Calculated properties

Within r2SCAN+U, Sr3CoPtO6 (C2/c) is found to have a mean Bader basin volume (Sr) of 15.9 Å³, a mean Bader basin volume (Co) of 11.1 Å³, a mean Bader basin volume (Pt) of 11.8 Å³ and a mean Bader basin volume (O) of 13.1 Å³.
C2H7NO3S (P21/c) was studied in r2SCAN+rVV10, where its mean Bader basin volume (C) equals 8.4 Å³, its mean Bader basin volume (H) equals 4.3 Å³, its mean Bader basin volume (O) equals 16.7 Å³, its mean Bader basin volume (N) equals 12.1 Å³ and its mean Bader basin volume (S) equals 5.1 Å³.
Within DFT-r2SCAN, LaScPd2Si2 (P-3m1) is found to have a mean Bader basin volume (La) of 22.7 Å³, a mean Bader basin volume (Sc) of 10.2 Å³, a mean Bader basin volume (Pd) of 21.9 Å³ and a mean Bader basin volume (Si) of 19.7 Å³.
TaNbAl2 (P4/mmm) was studied in DFT-r2SCAN, where its mean Bader basin volume (Ta) equals 20.5 Å³, its mean Bader basin volume (Nb) equals 17.8 Å³ and its mean Bader basin volume (Al) equals 14.1 Å³.
Within DFT-r2SCAN, Ir2WTi3 (Cmmm) is found to have a mean Bader basin volume (Ti) of 9.1 Å³, a mean Bader basin volume (W) of 19.6 Å³ and a mean Bader basin volume (Ir) of 21.7 Å³.
Within r2SCAN+U, NpTl2F6 (Cmcm) is found to have a mean Bader basin volume (Tl) of 27.5 Å³, a mean Bader basin volume (Np) of 15.2 Å³ and a mean Bader basin volume (F) of 14.5 Å³.
Within DFT-r2SCAN, ordered Hf0.75Ti0.25Zn2 (P3m1) is found to have a mean Bader basin volume (Hf) of 16.6 Å³, a mean Bader basin volume (Ti) of 13.3 Å³ and a mean Bader basin volume (Zn) of 15.8 Å³.
Pd2La5Ge2 (Cmce) was studied in DFT-r2SCAN, where its mean Bader basin volume (La) equals 24.6 Å³, its mean Bader basin volume (Pd) equals 33.1 Å³ and its mean Bader basin volume (Ge) equals 30.6 Å³.
Within r2SCAN+rVV10, LaCaN (P3m1) is found to have a mean Bader basin volume (Ca) of 22.7 Å³, a mean Bader basin volume (La) of 29.0 Å³ and a mean Bader basin volume (N) of 21.5 Å³.
Within DFT-r2SCAN, FeNdSi (P4/nmm) is found to have a mean Bader basin volume (Nd) of 22.5 Å³, a mean Bader basin volume (Fe) of 13.6 Å³ and a mean Bader basin volume (Si) of 22.9 Å³.
Within r2SCAN+U, Ga2MnAc3O9 (C2/m) is found to have a mean Bader basin volume (Mn) of 7.3 Å³, a mean Bader basin volume (Ga) of 6.6 Å³, a mean Bader basin volume (Ac) of 19.8 Å³ and a mean Bader basin volume (O) of 11.8 Å³.
SiO2 (P21/c) was studied in DFT-r2SCAN, where its mean Bader basin volume (Si) equals 2.7 Å³ and its mean Bader basin volume (O) equals 18.5 Å³.
Within DFT-r2SCAN, NaLi3(NO3)4 (R32) is found to have a mean Bader basin volume (Na) of 8.5 Å³, a mean Bader basin volume (Li) of 3.2 Å³, a mean Bader basin volume (N) of 5.4 Å³ and a mean Bader basin volume (O) of 13.9 Å³.
Within DFT-r2SCAN, RePO5 (C2/c) is found to have a mean Bader basin volume (Re) of 10.3 Å³, a mean Bader basin volume (P) of 2.8 Å³ and a mean Bader basin volume (O) of 14.9 Å³.
Within DFT-r2SCAN, Pt7Ge2Sb (I4/mmm) is found to have a mean Bader basin volume (Pt) of 18.4 Å³, a mean Bader basin volume (Ge) of 10.9 Å³ and a mean Bader basin volume (Sb) of 15.5 Å³.
Within DFT-r2SCAN, V2NbTi2B6 (Cmmm) is found to have a mean Bader basin volume (Ti) of 8.9 Å³, a mean Bader basin volume (Nb) of 11.0 Å³, a mean Bader basin volume (V) of 10.0 Å³ and a mean Bader basin volume (B) of 9.4 Å³.
Ir2NaRb3O9 (P63/mmc) was studied in DFT-r2SCAN, where its mean Bader basin volume (Rb) equals 23.8 Å³, its mean Bader basin volume (Na) equals 8.0 Å³, its mean Bader basin volume (Ir) equals 10.3 Å³ and its mean Bader basin volume (O) equals 14.9 Å³.
Within DFT-r2SCAN, Al8Pd2Ir (C2/m) is found to have a mean Bader basin volume (Ir) of 39.7 Å³, a mean Bader basin volume (Pd) of 28.2 Å³ and a mean Bader basin volume (Al) of 9.7 Å³.
C12H26N8O10Pt (P-1) was studied in r2SCAN+rVV10, where its mean Bader basin volume (Pt) equals 22.4 Å³, its mean Bader basin volume (C) equals 8.4 Å³, its mean Bader basin volume (O) equals 16.1 Å³, its mean Bader basin volume (N) equals 11.9 Å³ and its mean Bader basin volume (H) equals 4.5 Å³.
Within DFT-r2SCAN, Li (Fm-3m) is found to have a mean Bader basin volume (Li) of 5.0 Å³.
C15H13ClNO2PSe (P-1) was studied in r2SCAN+rVV10, where its mean Bader basin volume (Cl) equals 30.8 Å³.
C16H11ClN2O4 (P-1) was studied in r2SCAN+rVV10, where its mean Bader basin volume (C) equals 9.7 Å³, its mean Bader basin volume (H) equals 5.5 Å³, its mean Bader basin volume (O) equals 17.3 Å³, its mean Bader basin volume (N) equals 10.7 Å³ and its mean Bader basin volume (Cl) equals 27.2 Å³.
Within DFT-r2SCAN, GaNi3Nb2 (P63/mmc) is found to have a mean Bader basin volume (Nb) of 14.6 Å³, a mean Bader basin volume (Ni) of 12.6 Å³ and a mean Bader basin volume (Ga) of 12.9 Å³.
Ag2PdCa5 (Pbam) was studied in DFT-r2SCAN, where its mean Bader basin volume (Ca) equals 17.2 Å³, its mean Bader basin volume (Pd) equals 49.2 Å³ and its mean Bader basin volume (Ag) equals 48.0 Å³.
LiLuCu2As2 (P-3m1) was studied in DFT-r2SCAN, where its mean Bader basin volume (Li) equals 3.3 Å³, its mean Bader basin volume (Lu) equals 14.6 Å³, its mean Bader basin volume (Cu) equals 14.5 Å³ and its mean Bader basin volume (As) equals 24.3 Å³.
2H-NbSe2 was studied in r2SCAN+rVV10, where its mean Bader basin volume (Nb) equals 13.9 Å³ and its mean Bader basin volume (Se) equals 27.0 Å³.
C5H6ClN3O (P21/c) was studied in r2SCAN+rVV10, where its mean Bader basin volume (C) equals 7.5 Å³, its mean Bader basin volume (H) equals 5.0 Å³, its mean Bader basin volume (O) equals 13.7 Å³, its mean Bader basin volume (N) equals 16.4 Å³ and its mean Bader basin volume (Cl) equals 28.5 Å³.
NiMg14Y (Amm2) was studied in DFT-r2SCAN, where its mean Bader basin volume (Y) equals 21.1 Å³, its mean Bader basin volume (Mg) equals 18.3 Å³ and its mean Bader basin volume (Ni) equals 52.6 Å³.
Within DFT-r2SCAN, InAsO3 (Pnma) is found to have a mean Bader basin volume (In) of 11.9 Å³, a mean Bader basin volume (As) of 12.7 Å³ and a mean Bader basin volume (O) of 12.7 Å³.
Within DFT-r2SCAN, Mg2K2TeO6 (C2/m) is found to have a mean Bader basin volume (K) of 18.2 Å³, a mean Bader basin volume (Mg) of 4.8 Å³, a mean Bader basin volume (Te) of 8.6 Å³ and a mean Bader basin volume (O) of 15.7 Å³.
Ru6Ta5Hf (Cmmm) was studied in DFT-r2SCAN, where its mean Bader basin volume (Hf) equals 12.7 Å³, its mean Bader basin volume (Ta) equals 13.6 Å³ and its mean Bader basin volume (Ru) equals 18.5 Å³.
Y3BaF11 (Pmma) was studied in DFT-r2SCAN, where its mean Bader basin volume (Ba) equals 25.8 Å³, its mean Bader basin volume (Y) equals 12.6 Å³ and its mean Bader basin volume (F) equals 18.3 Å³.